DFT-HSE06 gives triclinic TlSbS$_{2}$ a calculated band gap of 2.2 eV. In experiments on it, the band gap is 1.42 eV (thermal gap, conductivity vs temperature).